Calculated properties

Crystal, Symmetry, System, Theory, Mean C–C distance (defect C to 3 neighbours) [Å], Average O–Si bond length over 3 bonds to the defect O [Å]
4H-SiC, #186, "carbon–oxygen defect pair (C_Si–O_C), 4H, q = 0, Cs symmetry", RPBE at r2SCAN's lattice, 1.587, 1.849